First-principles data

Al-substituting Si at the [001] symmetric tilt Σ5 (210) grain boundary in CsCl-type NiAl, energetically preferred site, 0.73 nm² of boundary area per solute atom by DFT-r2SCAN -> shortest Si–Ni interatomic distance involving the solute 2.32 Å, shortest Si–Al interatomic distance involving the solute 2.85 Å, Q_Bader(Si solute) 0.27 e, Voronoi atomic volume of segregated Si 11.0 Å³
Si_Ni at the NiAl(110)/α-quartz SiO₂(0001) coincidence interface with O-terminated SiO₂, most stable solute position, Γ = 1/1.74 atoms/nm², 15:8 interface supercell, twisted by 30°, SiO₂ lattice strained 2.9% and 0.8% by DFT-r2SCAN (remark: an idealized interface, with no sites tried inside the SiO2; the partner has distorted) -> shortest Si–Ni interatomic distance involving the solute 2.32 Å, shortest Si–Al interatomic distance involving the solute 2.65 Å, Q_Bader(Si solute) -0.18 e, Voronoi atomic volume of segregated Si 15.2 Å³
Si substituting for Al at the coincidence interface of NiAl(110) with bcc Ta(110), lowest-energy site, 1 solute atom per 0.70 nm², 2:3 coincidence of surface unit cells, 0° in-plane rotation, Ta strained by 0.1% and 0.1% by DFT-r2SCAN (remark: an idealized interface, with no sites tried inside the Ta) -> shortest Si–Ni interatomic distance involving the solute 2.35 Å, shortest Si–Ta interatomic distance involving the solute 2.70 Å, shortest Si–Al interatomic distance involving the solute 2.88 Å, Q_Bader(Si solute) -0.14 e, Voronoi atomic volume of segregated Si 12.2 Å³